{"formula": "B2Al4P3Sb3", "sg": "P-4m2", "xc": "mTASK", "remark": "doubtful: the gap is so narrow that the bands may be inverted", "directionally averaged hole effective mass (harmonic mean) [m_e]": 0.321}
{"formula": "Mg6SnO8", "sg": "No. 225", "case": "+1.5% biaxial (001) strain at constant perpendicular cell length", "xc": "HSE06", "remark": "doubtful", "directionally averaged hole effective mass (harmonic mean) [m_e]": 1.561}
{"formula": "GaBN2", "sg": "P3m1", "case": "+2% biaxial strain in the (0001) plane, other dimensions held", "xc": "MVS", "directionally averaged hole effective mass (harmonic mean) [m_e]": 0.694}
{"formula": "Ga2B3N5", "sg": "No. 8", "case": "+1.5% biaxial strain parallel to (010)", "xc": "r²SCAN", "remark": "doubtful", "directionally averaged hole effective mass (harmonic mean) [m_e]": 0.642}
{"formula": "ZrNb3O6", "sg": "No. 148", "xc": "r²SCAN", "directionally averaged hole effective mass (harmonic mean) [m_e]": 2.693}
{"formula": "Ag3AlGa2S6", "sg": "No. 159", "xc": "PBEsol", "directionally averaged hole effective mass (harmonic mean) [m_e]": 0.575, "isotropic shear modulus μ (Hill approximation) [GPa]": 28.90, "isotropic Young's modulus in the Voigt–Reuss–Hill (VRH) scheme [GPa]": 77.87, "highest Γ-point phonon frequency of the simulation cell [cm^-1]": 408.3, "median ħω of optical transitions [eV]": 4.452, "energy relative to the P31m ordering with 67% unlike pairs [meV per atom]": -0.036}
{"formula": "LaSeO", "sg": "Cmce", "xc": "r²SCAN", "remark": "doubtful", "directionally averaged hole effective mass (harmonic mean) [m_e]": 0.599}
{"formula": "C4Br4S3", "sg": "P-1", "case": "at 1 GPa", "xc": "GLLB-SC", "remark": "doubtful", "directionally averaged hole effective mass (harmonic mean) [m_e]": 3.057}
{"formula": "C7H8O", "sg": "No. 4", "xc": "rVV10", "directionally averaged hole effective mass (harmonic mean) [m_e]": 2.256}
{"formula": "CsMnBr3", "sg": "No. 194", "case": "-1% biaxial strain parallel to (0001)", "xc": "r²SCAN", "remark": "not the ground state; doubtful", "directionally averaged hole effective mass (harmonic mean) [m_e]": 1.171}
{"formula": "Si3Ge4", "sg": "No. 12", "case": "at a pressure of 1 GPa", "xc": "GFN1-xTB (tight binding)", "directionally averaged hole effective mass (harmonic mean) [m_e]": 0.167}
{"formula": "NaAg3HfTe4", "sg": "No. 215", "case": "+2.4% uniaxial deformation along [001]", "xc": "r²SCAN", "directionally averaged hole effective mass (harmonic mean) [m_e]": 0.519, "strain energy [meV per atom]": 1.591, "tension-positive uniaxial stress [GPa]": 0.658}
{"formula": "Al6Te2Se3S", "sg": "No. 156", "case": "-2% biaxial strain parallel to (0001)", "xc": "rev-vdW-DF2", "directionally averaged hole effective mass (harmonic mean) [m_e]": 0.319, "strain energy [meV per atom]": 7.222, "average in-plane stress (tensile positive) [GPa]": -2.211}
{"formula": "HfO2", "sg": "P42/nmc", "case": "+0.8% uniaxial strain along [110]", "xc": "GLLB-SC", "remark": "doubtful", "directionally averaged hole effective mass (harmonic mean) [m_e]": 1.839}
{"formula": "Ba2ZnS3", "sg": "No. 62", "xc": "optB88-vdW", "directionally averaged hole effective mass (harmonic mean) [m_e]": 0.684}
{"formula": "Sb4Ta2O11", "sg": "No. 2", "case": "+3% biaxial strain parallel to (001)", "xc": "PBEsol", "directionally averaged hole effective mass (harmonic mean) [m_e]": 2.510, "strain energy [meV per atom]": 11.79, "average in-plane stress (tensile positive) [GPa]": 4.010}